Compound  Symmetry  System  Functional  Density of states N(E) averaged over approximately E_F ± 0.4 eV [states/eV per atom]  Spin polarization near E_F [%]  Total magnetic moment per cell [Bohr magnetons]  Largest on-site spin moment [Bohr magnetons]
europium hexaboride  Pm-3m  V_Eu⁰, 28 atoms per supercell  revTPSS  0.678  86.67  19.54  6.254